Er1 H1 O5 S1 (space group P21/c) by r2SCAN => elastic stiffness C46 -9.0 GPa
Br2 La1 S2 Sb1 (space group P21/c) by r2SCAN+rVV10 => La 5d orbital occupancy per atom 1.7, La 4f orbital occupancy per atom 0.2, centroid of the occupied La 4f PDOS (E_VBM = 0) -1.54 eV, Sb 5s orbital occupancy per atom 1.8, centroid of the occupied Sb 5s PDOS (E_VBM = 0) -7.89 eV, Sb 5p orbital occupancy per atom 2.4
Mg1 Pd2 Y1 (space group P4/mmm) by r2SCAN => Y 4d orbital occupancy per atom 2.1, Y 4d-band center vs. E_F (occupied states) -2.51 eV, Pd 4d orbital occupancy per atom 9.5, Pd 4d-band center vs. E_F (occupied states) -3.29 eV
Am1 S6 Y3 (space group P21/m) by r2SCAN => net magnetic moment μ 0.60 μ_B/atom
Sc3 Se1 (space group I-4) by r2SCAN => average Bader charge of Sc 0.64 e, average Bader charge of Se -1.87 e
Cd4 Mg1 O5 (space group I-4) by r2SCAN => principal EFG component V_zz at the Mg site 0.055 ×10²¹ V/m², electric field gradient asymmetry η at the magnesium nucleus 0.00, Mg quadrupolar coupling magnitude 0.263 MHz, maximum magnesium nuclear quadrupole resonance (NQR) frequency 0.079 MHz, principal EFG component V_zz at the Cd site 2.58 ×10²¹ V/m², electric field gradient asymmetry η at the cadmium nucleus 0.68
Ba2 Cu2 In1 (space group C2/c) by r2SCAN => optical dielectric constant (real part, 633 nm) -9.0, imaginary part of the dielectric function at 633 nm 12
Eu1 I4 Rb2 (space group Pbam) by r2SCAN+rVV10 shifted to the HSE06 gap => direct absorption onset at α = 1 μm⁻¹ 3.56 eV, computed onset energy in excess of the band gap E_g 0.13 eV, direct absorption onset at α = 10 μm⁻¹ 7.00 eV, 589 nm absorption coefficient due to k-conserving transitions 0.00 per μm, ideal solar cell efficiency for a 0.5 μm thick absorber with direct absorption only 1.1 %
Au4 Cu3 Ti1 (space group Pmma) by r2SCAN => ρλ along the worst axis 23.9 ×10⁻¹⁶ Ω m²
C17H15N5O2 (space group P1) by r2SCAN+rVV10 => conduction-band density-of-states effective mass 11 m_0, N_C (300 K) 9.5e+20 per cm³, CB1–CB2 separation 1.07 eV, m_h* (DOS) 23 m_0, effective density of states for holes at T = 300 K 2.8e+21 per cm³, VB1–VB2 splitting 0.24 eV
Au1 P1 S1 Se2 Tl1 (space group C2/m) by HSE06 => computed bandgap 1.80 eV
As1 Ir1 Se1 (space group P213) by r2SCAN => formation energy per atom -0.61 eV per atom
Mn1 Nb14 W1 (space group P4/mmm) by r2SCAN (remark: metallic, and in good metals electrons carry most of the heat) => bulk modulus divided by modulus of rigidity 4.17, compressional wave velocity 4.95 km/s, S-wave velocity V_S 2.11 km/s, v_m 2.39 km/s, Debye temperature (Θ_D) 273 K, κ_L,min 0.75 W m-1 K-1
AgNpBr5 (space group C2/c) by r2SCAN+U => energy above the hull (EAH) 29 meV atom⁻¹, ρ_calc 4.86 g/cm^3
Mo2 O11 P2 (space group Pnma) by r2SCAN => ρ_calc 3.36 g/cm^3
Ni1 Pt1 Te4 (space group P2/m) by HSE06 => computed band gap in the presence of spin-orbit coupling 0.00 eV
La1 Nb2 O7 Rb2 (space group Cmcm) by r2SCAN => λ_dip (reflectance) 640 nm, reflectance at the dip minimum 6 %
Cu1 Pd3 Zn1 (space group Cmcm) by r2SCAN => R at λ = 450 nm 55 %, R at λ = 550 nm 58 %, R at λ = 633 nm 62 %, R at λ = 650 nm 62 %
Na1 Nd1 S1 Se1 (space group R3m) by HSE06 (remark: 4f levels left out) => computed bandgap 2.70 eV
Cu1 F6 Rb2 Zn1 (space group Pmmm) by r2SCAN+U => Rb 4p orbital occupancy per atom 6.0, centroid of the occupied Rb 4p PDOS (E_VBM = 0) -7.97 eV, Cu 3d orbital occupancy per atom 9.1, centroid of the occupied Cu 3d PDOS (E_VBM = 0) -3.70 eV, Zn 3d orbital occupancy per atom 10, centroid of the occupied Zn 3d PDOS (E_VBM = 0) -3.58 eV
Ag1 Te4 Ti2 (space group P2/m) by r2SCAN+rVV10 => average Bader charge of Ag 0.26 e, average Bader charge of Ti 1.46 e, average Bader charge of Te -0.80 e
Ag1 As1 O6 W1 (space group P-31c) by r2SCAN => average QTAIM atomic volume of Ag 18.5 Å^3, average QTAIM atomic volume of W 8.9 Å^3, average QTAIM atomic volume of As 6.0 Å^3, average QTAIM atomic volume of O 13.3 Å^3
Hg1 Rb6 S4 (space group P63mc) by r2SCAN+rVV10 shifted to the HSE06 gap => computed onset energy in excess of the band gap E_g 0.06 eV, direct absorption onset at α = 10 μm⁻¹ 3.27 eV, 589 nm absorption coefficient due to k-conserving transitions 0.00 per μm, ideal solar cell efficiency for a 0.5 μm thick absorber with direct absorption only 10.5 %
MnAlCl5 (space group C2/c) by HSE06 => size of the largest magnetic moment inside any manganese atomic sphere 4.43 Bohr magnetons
SrAg2Ga (space group Pnma) by r2SCAN => principal EFG component V_zz at the Sr site 4.22 ×10²¹ V/m², electric field gradient asymmetry η at the strontium nucleus 0.62, Sr quadrupolar coupling magnitude 31.1 MHz, maximum strontium nuclear quadrupole resonance (NQR) frequency 5.02 MHz, principal EFG component V_zz at the Ag site -10.4 ×10²¹ V/m², electric field gradient asymmetry η at the silver nucleus 0.86
Cd1 Cl6 Pu1 Tl1 (space group P-31c) by r2SCAN+rVV10 => saturation magnetisation μ_0M_s 0.21 T
Ag1 Ir1 Sc1 Zr1 (space group F-43m) by r2SCAN => small-sphere absorption in water over the 400–700 nm range 19 μm²/μm³, small-sphere absorption in water over the 700–1350 nm range 7.0 μm²/μm³
C3 S3 Ta4 V2 (space group C2/c) by r2SCAN => formation energy per atom -0.85 eV per atom
Ac1 Fe1 La1 N3 (space group P21/m) by r2SCAN => conduction-band density-of-states effective mass 1.5 m_0, N_C (300 K) 4.6e+19 per cm³, energy separation to the next conduction band of the same spin 0.00 eV, m_h* 2.1 m_0, m_h* (DOS) 2.3 m_0, effective density of states for holes at T = 300 K 8.8e+19 per cm³
Au2 Ge1 In1 La1 (space group P4/nmm) by r2SCAN => In 5s orbital occupancy per atom 1.2, In 5s-band center vs. E_F (occupied states) -5.82 eV, In 5p orbital occupancy per atom 2.3, In 5p-band center vs. E_F (occupied states) -3.12 eV, Ge 4s orbital occupancy per atom 1.5, Ge 4s-band center vs. E_F (occupied states) -8.88 eV
Ag1 Ba2 Pd2 (space group C2/c) by r2SCAN => formation energy per atom -0.50 eV per atom
Y2CuAuAl6 (space group P4mm) by r2SCAN => R at λ = 450 nm 56 %, R at λ = 550 nm 58 %, R at λ = 633 nm 59 %, R at λ = 650 nm 59 %